Within ωB97X-D3(BJ), gaseous CrS2⁺ (quartet, rearranged, cation of: chromium disulfide) is found to have a shortest Cr–S interatomic distance of 2.277 Å and a sulfur–chromium–sulfur angle of 51 deg.